First-principles data

r²SCAN gives AgScSi2O6 in C2/c an elastic constant C11 of 189 GPa, an elastic constant C12 of 98.1 GPa, an elastic constant C13 of 62.1 GPa, an elastic constant C22 of 193 GPa, an elastic constant C23 of 89.5 GPa and an elastic constant C33 of 258 GPa.
r²SCAN gives tetragonal La₃Sc in #139 a calculated VBM–CBM gap of 0.00 eV.
r²SCAN+rVV10 gives cubic Ca₂AgSb in #225 a shortest Ca–Ag bond length of 3.24 Å and a shortest Ca–Sb bond length of 3.24 Å.
r²SCAN+U+rVV10 predicts that rhombohedral Rb₂NiMnCl₆ in #166 has an electron effective mass m* of 2.00 mₑ.
r²SCAN gives orthorhombic MgFe₆Al₆ in #71 a bulk resistivity times mean free path along the axis where the product is largest of 35.8 ×10⁻¹⁶ Ω m².
HSE gives MnPtHfO6 in P42nm a highest Mn on-site moment magnitude within atom-centered spheres of 2.65 Bohr magnetons.
HSE predicts that triclinic C₉H₇CrO₃ in #2 has a calculated VBM–CBM gap of 3.01 eV.
r²SCAN gives monoclinic Li₅ReO₅ in #12 a conduction-band effective mass at 8° from the c axis of 0.79 mₑ, a me* (8° from a*) of 1.9 mₑ and a conduction-band effective mass along b of 4.0 mₑ.
r²SCAN+rVV10 predicts that tetragonal C₁₂H₁₆AgClN₄O₆ in #114 has a calculated VBM–CBM gap of 5.30 eV.
r²SCAN shifted to the HSE06 gap predicts that orthorhombic CaAgF₃ in #65 has a n(0) of 1.54, an optical dielectric constant of 2.37, an index of refraction n for 589 nm light of 1.55, a Δn(λ → ∞) of 0.052, a birefringence (λ = 589 nm) of 0.056 and an Abbe's number of 52.
r²SCAN predicts that Ni12Sn3As in P4/mmm has an ε2 at 0.5 eV excluding the intraband (Drude) term of 35, an ε2 at 0.75 eV excluding the intraband (Drude) term of 62, an ε2 at 1 eV excluding the intraband (Drude) term of 77, an ε2 at 1.25 eV excluding the intraband (Drude) term of 63, an ε2 at 1.5 eV excluding the intraband (Drude) term of 48 and an ε2 at 2 eV excluding the intraband (Drude) term of 19.
r²SCAN predicts that trigonal Ti₄Co₂Pt₃ in #164 has a magnitude of the Co spin magnetic moment with spin-orbit coupling of 1.75 Bohr magnetons and a net spin moment with SOC of 3.78 μB per formula unit.
r²SCAN predicts that cubic Ba₂MgTaO₆ in #225 has a Ba-5d N(EF) per eV per Ba atom of 0.039, a Ta-5d N(EF) per eV per Ta atom of 0.016 and an O-2p N(EF) per eV per O atom of 0.77.
r²SCAN+rVV10 predicts that monoclinic Nd₁₂C₆I₁₇ in #15 has an average QTAIM atomic volume of Nd of 20.9 Å3, an average QTAIM atomic volume of C of 16.0 Å3 and an average QTAIM atomic volume of I of 47.9 Å3.
r²SCAN predicts that KPtGe2 in Cmcm has a number of 3p electrons per potassium atom in filled states of 6.0, an EF-referenced center of mass of the occupied K 3p partial DOS of -14.73 eV, a number of 5d electrons per platinum atom in filled states of 9.0, an EF-referenced center of mass of the occupied Pt 5d partial DOS of -3.74 eV, a number of 4s electrons per germanium atom in filled states of 1.6 and an EF-referenced center of mass of the occupied Ge 4s partial DOS of -8.11 eV.
r²SCAN gives cubic Ti₃BiH in #221 an unscreened plasma energy of the conduction electrons of 2.49 eV, a lowest plasmon energy of 18.05 eV, a solar absorptance of an opaque sample of 45 %, a T_lum (film thickness 10 nm) of 25 % and an average interband contribution to Im(ε) in the 800–2500 nm range of 36.